{"compound": "Cr2O3", "space_group": "Immm", "method": "SOGGA", "remark": "not the ground state", "magnetic moment [μ_B/atom]": 1.19}
{"compound": "Mg4Zn3O7", "space_group": "I4/mmm", "method": "SevenNet-0+D3(BJ) (machine-learned potential)", "formation energy per atom [eV per atom]": -2.24}